Simulation summary

Crystal  Case  Functional  Remark  Result
the reaction MeCpH* → (MeCp)* + H* on Ru(0001)  MeCpH: 1-methylcyclopentadiene  r2SCAN+rVV10//rev-vdW-DF2  the same calculation in rev-vdW-DF2 missed its lab check  activation barrier from the adsorbed reactant 0.28 eV; energy of the transition state relative to the gas-phase reactant -2.50 eV
F-transfer step from adsorbed SiHF₃ to the Mo(111) surface, SiHF₃* → SiHF₂* + F*  -  RPBE//rev-vdW-DF2  it probably has a faster way to split; the saddle is mainly another motion than the bond's breaking; the reactant is unbound in this method, so this means little  activation barrier from the adsorbed reactant 0.30 eV
H-transfer step from adsorbed CH₂CHC(O)CHCC to the Rh(211) surface, CH₂CHC(O)CHCC* → CHCHC(O)CHCC* + H*  -  RPBE//rev-vdW-DF2  -  activation barrier from the adsorbed reactant 0.52 eV